First-principles data

When a two-dimensional (2D) nanosheet of ordered HfS₀.₅Se₀.₅Te in Cm, monoclinic (2 monolayers) is calculated with PBE+D3(BJ) (remark: doubtful), the work function φ is 4.81 eV.